Calculated properties

AgMg2GaSe4 (I-42m)
functional: DFT-r2SCAN
remark: doubtful
κl,avg (300 K): 2.712 W/mK
lattice thermal conductivity κ⊥ (normal to c) at 300 K: 2.752 W/mK
phonon thermal conductivity along the c-axis at 300 K: 2.631 W/mK
Tr(κL)/3 at 300 K with zero isotopic mass variance: 2.755 W/mK

Hf2GaBi3 (P-4m2)
functional: DFT-r2SCAN
unit-cell edge length a: 4.047 Å
unit-cell parameter c: 8.830 Å
ρ_calc: 12.10 g/cm^3
nearest-neighbor distance averaged over all atoms: 2.988 Å
minimum first-shell distance around Ga: 2.862 Å
largest Ga–ligand distance in the first coordination shell: 3.048 Å

Mg2Zn2S3Se (Pm), +0.8% uniaxial strain along [010]
functional: PET-MAD-S 1.6 (machine-learned potential)
strain energy: 0.309 meV/atom
uniaxial tensile stress (negative in compression): 0.561 GPa

Mg2ScIn (P4/mmm)
functional: DFT-r2SCAN
ΔEf: -0.31 eV atom⁻¹

GaSn3C3N (Pm)
functional: SevenNet-0 (machine-learned potential)
remark: without LO-TO splitting
maximum zone-center phonon frequency (no LO-TO splitting): 718 cm^-1

phi-AgIn2 (I4/mcm), -3% biaxial strain in the (001) plane
functional: PET-MAD-S 1.6 (machine-learned potential)
frequency of the lowest Γ-point optical mode (negative values denote imaginary frequencies): 26.20 cm^-1

PbSnSeS (Pmm2), +3% biaxial strain in the (100) plane
functional: BEEF-vdW
strain energy: 9.593 meV/atom
mean in-plane normal stress in the tension-positive convention: 1.654 GPa

CoAg5 (P4/mmm)
functional: DFT (LDA)
net spin moment: 0.28 μB/atom

Ta2Nb2CN3 (Pmm2)
functional: DFT-HSE06
computed band gap: 0.00 eV

La2NiZn (Amm2), +3% biaxial strain in the (001) plane, other dimensions held
functional: DFT-HSE06
frequency of the lowest Γ-point optical mode (negative values denote imaginary frequencies): 26.91 cm^-1

In2SnO5 (Cmcm)
functional: DFT-r2SCAN
remark: without LO-TO splitting
maximum zone-center phonon frequency (no LO-TO splitting): 759 cm^-1

Nb2MoPd (P4/mmm)
functional: DFT-r2SCAN
frequency of the lowest Γ-point optical mode (negative values denote imaginary frequencies): 129.2 cm^-1

InCdAs2 (P2/m)
functional: optB88-vdW
DOS near EF (about ±0.2 eV): 0.428 states/eV per atom
Fermi-surface average of vF: 6.763 10⁵ m/s

Al2AsSb (P3m1), -1.2% biaxial strain in the (10-10) plane
functional: DFT-HSE06
computed direct gap Eg,dir: 0.848 eV

Cs2Sn2Br5Cl (Pmc2_1)
functional: PET-OMAD-S+D3(BJ) (machine-learned potential)
average volume per atom: 32.8 Å³ per atom

SrCa2Cd3Se6 (C2)
functional: PET-OMat-S+D3(BJ) (machine-learned potential)
ΔEf: -1.27 eV atom⁻¹

AuPd2In (P4/mmm)
functional: MS0
DOS near EF (about ±0.2 eV): 0.171 states/eV per atom
Fermi-surface average of vF: 6.599 10⁵ m/s

Sn2Pb5Si (P3m1)
functional: DFT-HSE06
computed band gap: 0.00 eV

Mg6SO3Se2 (P1), at 3 GPa
functional: DFT-PBEsol
total (electronic + ionic) dielectric constant: 13.0

SrLa (P4/nmm), on the lattice of CaLa
functional: DFT-PBEsol
DOS near EF (about ±0.2 eV): 1.172 states/eV per atom
isotropically averaged Drude plasma energy: 3.006 eV
unscreened plasma energy in the basal plane: 3.515 eV
unscreened plasma frequency along c: 1.548 eV
(ρλ)_avg over directions: 18.34 10⁻¹⁶ Ω m²
ab-plane ρ × λ: 13.67 10⁻¹⁶ Ω m²

Mg2CdO3 (P-3m1)
functional: DD-r2SCANH
computed band gap: 4.91 eV

CdGaAsS (R3m)
functional: DFT-HSE06
ΔEf: -0.61 eV atom⁻¹

H3BOF4 (P-1), at 3 GPa
functional: r2SCAN+D3(BJ)
computed direct gap Eg,dir: 9.242 eV

TaTi2W3 (P4/mmm)
functional: DFT-r2SCAN
ΔEf: 0.06 eV atom⁻¹